pentaniobium trisilicide (Nb₅Si₃) [I4/mcm], (111) slab
functional: r2SCAN meta-GGA
surface energy: 2.69 J/m²

ε-tantalum nitride [P6̄2m]
functional: derived from Eliashberg theory (on r²SCAN's linear response, with PBEsol's spin-orbit correction)
depairing current density without defects: 0.00 MA/cm²

As₃Sc₄Se (201) [Cmmm]
functional: r2SCAN meta-GGA
surface energy: 0.67 J/m²

Al₃CaPd₃Y₂ [Amm2]
functional: linear response in r²SCAN
electron-phonon coupling λ in r2SCAN: 0.46

BeS₄Zn₃ [I4̄2m]
functional: r2SCAN meta-GGA
shear modulus: 42 GPa
Young's modulus: 108 GPa

1T-LiTiS2 [P-3m1], (10-11) surface
functional: r²SCAN+rVV10
surface energy: 0.76 J/m²

Zn2Ge3O8 [P4332]
functional: r²SCAN0, of the electrons alone, at long wavelengths
birefringence: 0.000
refractive index: 1.826

C₅Ir₃Sr₄ [C2/m]
functional: r2SCAN meta-GGA
contrast of the reflectance between polarisations at 555 nm: 14 points